{"compound": "YCu₄As₂", "space_group": "P4₂/mnm", "method": "r2SCAN meta-GGA", "ε_2^inter(0.5 eV)": 25, "ε_2^inter(0.75 eV)": 15, "ε_2^inter(1 eV)": 9.9, "ε_2^inter(1.25 eV)": 14, "ε_2^inter(1.5 eV)": 20, "ε_2^inter(2 eV)": 18}
{"compound": "PdSnSe", "space_group": "P2₁3", "method": "r2SCAN meta-GGA", "ε_2^inter(3 eV)": 17, "ε_2^inter(5 eV)": 7.3}
{"compound": "YPtIn₆", "space_group": "P4/mmm", "method": "r2SCAN meta-GGA", "ε_2^inter(0.5 eV)": 84, "ε_2^inter(0.75 eV)": 70, "ε_2^inter(1 eV)": 44, "ε_2^inter(1.25 eV)": 32, "ε_2^inter(1.5 eV)": 32, "ε_2^inter(2 eV)": 31}
{"compound": "LaRhGa₃", "space_group": "Cmcm", "method": "r2SCAN meta-GGA", "ε_2^inter(3 eV)": 14, "ε_2^inter(5 eV)": 9.5}